α-cristobalite SiO2(101) with 4.9 single silanols per nm², C atom (in C10H26MoN3O; bonded to 3 H and C; one of 6 alike) of the adsorbed product of the step O-Mo(NtBu)2(NMe2)* + H2O → O-Mo(NtBu)(NHtBu)(NMe2)(OH)* (earlier: Mo(NtBu)2(NMe2)2 binds at O-H and loses NMe2 as HNMe2), coverage 0.61 per nm²
functional: r2SCAN on r2SCAN+rVV10 geometries
remark: the product may have lower forms
Bader atomic charge q(C) in the electronic ground state: 0.00 e
q_Bader(C) with the core hole (hole charge included): -1.10 e
number of electrons gained by the adsorbate on core-hole formation from Bader analysis, which overestimates the charge transfer: 0.10
range of initial-state C 1s core-level shifts among like atoms (max − min): 0.45 eV

HfO2(001) (monoclinic, clean surface), C atom (in C3H10NSi; bonded to 3 H and Si; one of 3 alike) of reacted SiMe3(NHSiMe3) (split into C3H10NSi (on Hf) and C3H9Si (on O)), at a coverage of 0.95/nm²
functional: r2SCAN on r2SCAN+rVV10 geometries
remark: the surface is metastable, as it has a lower form; other products may be lower
Bader atomic charge q(C) in the electronic ground state: -0.74 e
q_Bader(C) with the core hole (hole charge included): -1.40 e
number of electrons gained by the adsorbate on core-hole formation from Bader analysis, which overestimates the charge transfer: 0.12
range of initial-state C 1s core-level shifts among like atoms (max − min): 0.15 eV

bare Ta(110), C atom (bonded to 2 H, O and C) of intact adsorbed EtOH, coverage 0.81 per nm²
functional: r2SCAN on r2SCAN+rVV10 geometries
remark: at best metastable, as a reacted form is lower
Bader atomic charge q(C) in the electronic ground state: 0.44 e
q_Bader(C) with the core hole (hole charge included): -0.73 e
number of electrons gained by the adsorbate on core-hole formation from Bader analysis, which overestimates the charge transfer: 0.58

fluorinated hexagonal (wurtzite) ZnO(10-10) with a surface F density of 11.9 nm⁻², C atom (bonded to 3 H and Si; one of 3 alike) of intact adsorbed SiMe3Cl, at a coverage of 0.75/nm²
functional: r2SCAN on r2SCAN+rVV10 geometries
remark: the surface is metastable, as it has a lower form; at best metastable, as a reacted form is lower; a bond of the surface opens
Bader atomic charge q(C) in the electronic ground state: -0.81 e
q_Bader(C) with the core hole (hole charge included): -1.42 e
number of electrons gained by the adsorbate on core-hole formation from Bader analysis, which overestimates the charge transfer: 0.07
range of initial-state C 1s core-level shifts among like atoms (max − min): 0.21 eV

4H-SiC [P63mc], B on Si's site next to Ga on Si's site, 4H polytype, charge 0, on the Si site with 4 C at 1.89 to 1.90 Å
functional: DFT-r2SCAN
net atomic charge from Bader analysis for one C atom 1.2 Å from the center of the defect: -2.23 e
net atomic charge from Bader analysis for one C atom 2.3 Å from the center of the defect: -2.61 e
Bader charge of one C atom 2.4 Å from the defect center (lower value of the 2 types at that distance): -2.58 e
mean Bader charge on the 2 C atoms in the higher-valued of 2 groups at 2.4 Å from the defect centre: -2.50 e
q_Bader(Si) averaged over 2 atoms 2.6 Å from the defect center: 2.75 e
net atomic charge from Bader analysis for one Si atom 2.7 Å from the center of the defect: 2.74 e

Si(100)-(2×1):H with H–Si–Si–H dimers, C atom (in a molecule with no bond to the surface; bonded to 3 H and N; one of 10 alike) of intact adsorbed Ta(NMe2)5, at a coverage of 0.85/nm²
functional: r2SCAN on r2SCAN+rVV10 geometries
Bader atomic charge q(C) in the electronic ground state: 0.37 e
q_Bader(C) with the core hole (hole charge included): -0.74 e
number of electrons gained by the adsorbate on core-hole formation from Bader analysis, which overestimates the charge transfer: 0.09
range of initial-state C 1s core-level shifts among like atoms (max − min): 0.40 eV

orthorhombic rhodium silicide (RhSi) [Pnma, No. 62], point defect C_i, another low-lying configuration, carbon surrounded by 3 silicon and 2 rhodium atoms, 1.43 Å from the nearest rhodium position in the pristine host
functional: DFT-r2SCAN
q_Bader(C): -2.01 e
C Bader volume: 11.6 Å^3

monoclinic HfO2(001) between TaC(001) electrodes, C atom (bonded to 6 Ta at 2.18 to 2.24 Å; 3.1 Å from the defect's centre; 2.2 Å into the electrode from the electrode's outer plane) at a C vacancy (4.4 Å into the electrode from the electrode's outer plane) in a stack
functional: DFT-r2SCAN
remark: one small model of the interface; the stack has a lower, rebuilt form
net atomic charge of C from Bader analysis of the ground state: -2.09 e

hydroxylated (0001) slab of hexagonal La2O3 (OH coverage: 10.0 nm⁻²), C atom (in CH3Al; bonded to 3 H and Al) of the adsorbed product of the step O-H* + O-AlMe2* → (O)2AlMe* + CH4 (earlier: AlMe3 monomer binds at O-H and loses Me as CH4), at a coverage of 0.83/nm²
functional: r2SCAN on r2SCAN+rVV10 geometries
remark: one of several forms of this termination; the surface is metastable, as it has a lower form; the product may have lower forms
Bader atomic charge q(C) in the electronic ground state: -0.70 e

clean (10-10) surface of GaN, C atom (bonded to O and 2 C) of intact adsorbed acetylacetone (enol), at a coverage of 1.01/nm²
functional: r2SCAN on r2SCAN+rVV10 geometries
remark: at best metastable, as a reacted form is lower; less sure, as electrons probably drifted into a level that the hole pulls down
q_Bader(C) with the core hole (hole charge included): -0.34 e
number of electrons gained by the adsorbate on core-hole formation from Bader analysis, which overestimates the charge transfer: 0.38

uncovered (110) face of tungsten, C atom (in C4H10AlO; bonded to 3 H and C; one of 2 alike) of the adsorbed product of the step AlMe2(OiPr) → AlMe(OiPr)* + Me*, at a coverage of 0.88/nm²
functional: r2SCAN on r2SCAN+rVV10 geometries
remark: the product may have lower forms
Bader atomic charge q(C) in the electronic ground state: 0.03 e
q_Bader(C) with the core hole (hole charge included): -1.10 e
number of electrons gained by the adsorbate on core-hole formation from Bader analysis, which overestimates the charge transfer: 0.50

dimerized (100) face of Si0.5Ge0.5, each dimer carrying OH on its silicon atom and H on its germanium atom, with the OH groups zigzagging from side to side along the row, C atom (in C2H6Al; bonded to 3 H and Al; one of 2 alike) of the adsorbed product of the step O-H* + AlMe3 → O-AlMe2* + CH4, at a coverage of 0.82/nm²
functional: r2SCAN on r2SCAN+rVV10 geometries
remark: one random arrangement of the alloy; the product may have lower forms
Bader atomic charge q(C) in the electronic ground state: -0.78 e
q_Bader(C) with the core hole (hole charge included): -1.39 e
number of electrons gained by the adsorbate on core-hole formation from Bader analysis, which overestimates the charge transfer: 0.11
range of initial-state C 1s core-level shifts among like atoms (max − min): 0.13 eV